Calculated properties

1. unsupported (101) nanosheet comprising 5 cationic layers of t-ZrO2 (P42/nmc), indexed in a 3.6 × 3.6 × 5.2 Å basis, double-sided H2O adsorption, 1 per side per 45 Å² cell: r2SCAN+rVV10 (remark: not checked against measurements; sensitive to the arrangement of H) unsigned vacuum potential jump ΔV_vac between opposite faces 0.00 eV, shift in bulk-based ionization potential from the bare-slab value (averaged over both surfaces) -0.37 eV
2. slab model of the orthorhombic Pca21 Hf0.5Zr0.5O2 (010) surface (free-standing, 6 cation layers), polarization along the c axis, alternating Hf/Zr layers, coverage of 1 H2O per 27 Å² on each surface: PBEsol on r2SCAN+rVV10 geometries (remark: not checked against measurements; sensitive to the arrangement of H) unsigned vacuum potential jump ΔV_vac between opposite faces 0.01 eV
3. a free-standing (101) film of 4 cation layers cut from anatase (I41/amd) TiO2, 2×1 cell, with 2 HCl taken up on each face per 39 Å² cell: PBEsol on r2SCAN+rVV10 geometries (remark: not checked against measurements; sensitive to the arrangement of H) unsigned vacuum potential jump ΔV_vac between opposite faces 0.00 eV
4. unsupported 6-cation-layer HfO2 (100) slab cleaved from the monoclinic P21/c phase, surface loading of 3 H2O for every 27 Å² of each face: PBEsol on r2SCAN+rVV10 geometries (remark: not checked against measurements; some molecules are loosely bound and turn easily; sensitive to the arrangement of H) unsigned vacuum potential jump ΔV_vac between opposite faces 1.22 eV